Calculated properties

formula & case & method & remark & C_Q(¹⁷O) [MHz] \\
\hline
amorphous form of InGaZnO$_4$ & O atom (bonded to 1 In, 1 Ga and 1 Zn at 1.84 to 2.15 Å), defect-free, melt-quenched sample 1 & r2SCAN with semicore states & such values missed their lab check; a learned potential made the glass & 4.86 \\